Within r²SCAN, Nb2S5 in I4/mmm, tetragonal is found to have a ρ of 2.398 g cm⁻³, a mean nearest-neighbour (NN) spacing of 2.327 Å, an a of 6.479 Å, a unit-cell parameter c of 11.42 Å and a mean bond length between the S site and its 2 nearest neighbours of 2.345 Å.

Within PBE, rhombohedral LaAlO3 in R-3c is found to have a ρ of 6.341 g cm⁻³, a mean nearest-neighbour (NN) spacing of 2.039 Å, an a of 5.421 Å, a unit-cell parameter c of 13.21 Å and a shortest distance between aluminum and a neighbouring atom of 1.925 Å. When LaAlO3 (R-3c) is measured, the density is 6.51 g/cm³ (rhombohedral perovskite) and a = 3.78 Å (perovskite).

Within PBEsol, Cu2YGaS4 in I-4, tetragonal is found to have a ρ of 4.197 g cm⁻³, a mean nearest-neighbour (NN) spacing of 2.338 Å, an a of 5.391 Å, a unit-cell parameter c of 11.27 Å and a mean bond length between the Y site and its 4 nearest neighbours of 2.588 Å.

PdAuAgSn in R-3m, rhombohedral was studied in PBE, where its ρ equals 11.94 g cm⁻³, its mean nearest-neighbour (NN) spacing equals 2.864 Å, its a equals 4.702 Å, its unit-cell parameter c equals 23.10 Å and its mean bond length between the Sn site and its 8 nearest neighbours equals 2.882 Å.

Co2Ni in P4/nmm was studied in PBEsol, where its ρ equals 9.412 g cm⁻³, its mean nearest-neighbour (NN) spacing equals 2.444 Å, its a equals 2.448 Å, its unit-cell parameter c equals 10.39 Å and its average distance from the Co site to the atoms in its nearest-neighbour shell equals 2.538 Å.

Au2InSb in P2_1/m, monoclinic was studied in PBE, where its ρ equals 11.32 g cm⁻³, its mean nearest-neighbour (NN) spacing equals 2.856 Å, its a equals 5.695 Å, its b-axis lattice constant equals 5.743 Å, its unit-cell parameter c equals 5.745 Å and its conventional unit-cell parameter β equals 100.2 deg.

Within PBE, GeSi2 in C2/m, monoclinic is found to have a ρ of 3.310 g cm⁻³, a mean nearest-neighbour (NN) spacing of 2.386 Å, an a of 13.04 Å, a b-axis lattice constant of 3.937 Å, a unit-cell parameter c of 5.564 Å and a conventional unit-cell parameter β of 115.2 deg.

Within PBEsol, SrCdBiF in P4/nmm, tetragonal is found to have a ρ of 7.455 g cm⁻³, a mean nearest-neighbour (NN) spacing of 2.754 Å, an a of 4.484 Å, a unit-cell parameter c of 9.485 Å and a mean bond length between the Bi site and its 4 nearest neighbours of 2.964 Å.

Within PBE, HfZr3N4 in P-3m1, trigonal (ordered P-3m1 structure with 25% unlike-atom pairs) is found to have a ρ of 8.773 g cm⁻³, a mean nearest-neighbour (NN) spacing of 2.287 Å, an a of 3.182 Å and a unit-cell parameter c of 21.93 Å.

ZrGeO4 in P4/nbm, tetragonal was studied in r²SCAN, where its ρ equals 6.089 g cm⁻³, its mean nearest-neighbour (NN) spacing equals 1.857 Å, its a equals 5.138 Å, its unit-cell parameter c equals 4.707 Å and its mean bond length between the Zr site and its 6 nearest neighbours equals 2.211 Å.

Al2RuFeO6 in C2/m, monoclinic was studied in PBE, where its ρ equals 4.208 g cm⁻³, its mean nearest-neighbour (NN) spacing equals 1.872 Å, its a equals 5.824 Å, its b-axis lattice constant equals 5.106 Å, its unit-cell parameter c equals 8.161 Å and its conventional unit-cell parameter β equals 93.47 deg.

Within PBE+D3(BJ), Ge2SSe3 in P3m1, trigonal is found to have a ρ of 5.314 g cm⁻³, a mean nearest-neighbour (NN) spacing of 2.526 Å, an a of 3.549 Å, a unit-cell parameter c of 11.87 Å and a mean bond length between the Ge site and its 6 nearest neighbours of 2.533 Å.

Within rev-vdW-DF2, WReTe4 in P-6m2, hexagonal is found to have a ρ of 9.489 g cm⁻³, a mean nearest-neighbour (NN) spacing of 2.720 Å, an a of 3.599 Å, a unit-cell parameter c of 13.74 Å and a mean bond length between the W site and its 6 nearest neighbours of 2.748 Å.

LiGaSSe in I2_12_12_1, orthorhombic was studied in PBE, where its ρ equals 3.477 g cm⁻³, its mean nearest-neighbour (NN) spacing equals 2.394 Å, its a equals 5.714 Å, its b-axis lattice constant equals 5.847 Å, its unit-cell parameter c equals 10.73 Å and its mean bond length between the Li site and its 4 nearest neighbours equals 2.510 Å.

HfTiCr2N4 in P2/m, monoclinic was studied in PBEsol, where its ρ equals 8.536 g cm⁻³, its mean nearest-neighbour (NN) spacing equals 2.084 Å, its a equals 4.988 Å, its b-axis lattice constant equals 3.054 Å, its unit-cell parameter c equals 5.276 Å and its conventional unit-cell parameter β equals 110.7 deg.

Al3P2As in Cc, monoclinic was studied in PBEsol, where its ρ equals 2.838 g cm⁻³, its mean nearest-neighbour (NN) spacing equals 2.382 Å, its a equals 6.783 Å, its b-axis lattice constant equals 11.75 Å, its unit-cell parameter c equals 6.782 Å and its conventional unit-cell parameter β equals 109.4 deg.